Calculated properties

Formula, Case, Theory, Remark, Result
amorphous In-Ga-Zn-O (In:Ga:Zn = 10:1:1), "O atom (bonded to 3 In and 1 Zn at 2.04 to 2.24 Å), pristine, quenched model 4", DFT-r2SCAN, "such values missed their lab check; a learned potential made the glass; the sign means little, as η is near 1", oxygen-17 quadrupolar coupling C_Q -1.87 MHz; electric-field-gradient (EFG) asymmetry η 0.93
amorphous InGaZnO4 (cooled at 3 K/ps), "O atom (neighbours In at 2.08 Å (which has 5 O), In at 2.10 Å (4 O), In at 2.17 Å (6 O); 2.85 Å from the defect) at an O vacancy (charge 0; the missing O was bonded to 1 In, 1 Ga and 2 Zn; nearest metals Ga at 1.7 Å, Zn at 1.7 Å, In at 2.6 Å, Zn at 2.8 Å and Ga at 3.7 Å)", LAK on r²SCAN geometries, such values missed their lab check; a learned potential made the glass, oxygen-17 quadrupolar coupling C_Q 3.70 MHz; electric-field-gradient (EFG) asymmetry η 0.07
amorphous In-Ga-Zn oxide (In:Ga:Zn = 3:1:2), "O atom (bonded to 4 In; 2.66 Å from the defect) at interstitial H (charge -1; as a hydroxyl; nearest metals In at 2.3 Å, In at 2.4 Å, In at 2.4 Å, In at 2.8 Å and In at 2.9 Å)", LAK on r²SCAN geometries, "such values missed their lab check; a learned potential made the glass; it may ionize in a larger cell; metals trap two of the electrons, and in HSE06 such forms are almost never as stable as charge +1", oxygen-17 quadrupolar coupling C_Q -2.57 MHz
a-In-Ga-O (cation ratio In:Ga = 1:5), "O atom (bonded to 3 Ga at 1.80 to 1.94 Å), pristine, quenched model 2", r²SCAN with semicore states, such values missed their lab check; a learned potential made the glass, oxygen-17 quadrupolar coupling C_Q 5.00 MHz
amorphous In-Ga-Zn-O (In:Ga:Zn = 4:1:1), "O atom (bonded to 2 Ga and 1 Zn; to 1 In, 2 Ga and 1 Zn without the defect; 3.74 Å from the defect) at an O vacancy (charge +2; the missing O was bonded to 2 In and 1 Ga; nearest metals In at 2.1 Å, In at 2.2 Å, Ga at 2.2 Å, In at 3.2 Å and In at 3.9 Å)", HSE06 on r²SCAN geometries, such values missed their lab check; a learned potential made the glass, oxygen-17 quadrupolar coupling C_Q 4.91 MHz
a-In-Zn-O (cation ratio In:Zn = 1:1), "O atom (bonded to 1 In and 4 Zn at 1.94 to 2.36 Å), pristine, quenched model 3", LAK on r²SCAN geometries, such values missed their lab check; a learned potential made the glass, oxygen-17 quadrupolar coupling C_Q 3.04 MHz
amorphous In-Ga-Zn-O (In:Ga:Zn = 2:1:2), "O atom (bonded to 3 In and 1 Zn; 3.10 Å from the defect) at an O vacancy holding one H (charge +1; as H on metal; the missing O was bonded to 3 In; nearest metals In at 2.1 Å, In at 2.1 Å, In at 2.6 Å, In at 3.3 Å and Zn at 3.5 Å)", HSE06 on r²SCAN geometries, such values missed their lab check; a learned potential made the glass, oxygen-17 quadrupolar coupling C_Q 2.20 MHz
a-Ga-Zn-O (cation ratio Ga:Zn = 1:1), "O atom (bonded to 2 Ga and 2 Zn at 1.84 to 2.46 Å), pristine, quenched model 1", HSE06 on r²SCAN geometries, "such values missed their lab check; a learned potential made the glass; the sign means little, as η is near 1", oxygen-17 quadrupolar coupling C_Q -2.23 MHz
a-Ga-Zn-O (cation ratio Ga:Zn = 2:1), "O atom (neighbours Ga at 1.87 Å (which has 4 O), Zn at 2.00 Å (5 O), Zn at 2.00 Å (3 O), Ga at 2.33 Å (5 O); H at 2.22 Å; 2.22 Å from the defect) at an O vacancy holding one H (charge -1; as H on metal; the missing O was bonded to 2 Ga and 1 Zn; nearest metals Ga at 1.3 Å, Ga at 2.0 Å, Zn at 2.1 Å, Ga at 3.1 Å and Ga at 3.3 Å)", HSE06 on r²SCAN geometries, "such values missed their lab check; a learned potential made the glass; metals trap two of the electrons, and in HSE06 such forms are almost never as stable as charge +1", oxygen-17 quadrupolar coupling C_Q 4.77 MHz; electric-field-gradient (EFG) asymmetry η 0.52
amorphous In-Ga-Zn oxide (In:Ga:Zn = 1:2:1), "O atom (bonded to 1 In, 1 Ga and 1 Zn; 3.60 Å from the defect) at an O vacancy holding two H (charge 0; as two H on metals; the missing O was bonded to 1 In, 2 Ga and 1 Zn; nearest metals Zn at 1.9 Å, Ga at 2.0 Å, In at 2.2 Å, Ga at 3.0 Å and Ga at 3.2 Å)", DFT-r2SCAN, such values missed their lab check; a learned potential made the glass; includes a lasting rearrangement of the glass, oxygen-17 quadrupolar coupling C_Q 5.77 MHz; electric-field-gradient (EFG) asymmetry η 0.64
amorphous In-Ga-Zn-O (In:Ga:Zn = 1:1:4), "O atom (bonded to 2 Ga and 2 Zn at 1.87 to 2.12 Å), pristine, quenched model 2", DFT-r2SCAN, such values missed their lab check; a learned potential made the glass, oxygen-17 quadrupolar coupling C_Q 2.87 MHz; electric-field-gradient (EFG) asymmetry η 0.61
a-In-Ga-O (cation ratio In:Ga = 3:1), "O atom (bonded to 4 In; 3.67 Å from the defect) at an O vacancy holding one H (charge +1; as H on metal; the missing O was bonded to 3 In and 1 Ga; nearest metals In at 2.0 Å, In at 2.2 Å, In at 2.3 Å, Ga at 2.9 Å and In at 3.7 Å)", DFT-r2SCAN, "such values missed their lab check; a learned potential made the glass; the sign means little, as η is near 1", oxygen-17 quadrupolar coupling C_Q -1.69 MHz; electric-field-gradient (EFG) asymmetry η 0.93